non-crystalline Si3N4 with 4.3 surface NH2 and 4.3 surface NH per square nanometer, reaction N-H* + PCl3 → N-PCl2* + HCl, in-plane cell area 1.16 nm²; r2SCAN+rVV10 (remark: its edge-sharing tetrahedra may be unusually reactive; one patch of a glass that a learned potential made; the slab has a lower form); final-state (FS) bond length of the new P–N bond 1.62 angstrom